Calculated properties

an O vacancy near the interface of amorphous Al2O3 on amorphous InGa3Zn2O8, 4.2 Å into the amorphous Al2O3 from interface 1, at a site bonded to 4 Al | r²SCAN (remark: one site in one model; one charge is only metastable; the same calculation in HSE06 missed its lab check) | (+1/0) charge transition level above the a-InGa3Zn2O8 VBM 2.44 eV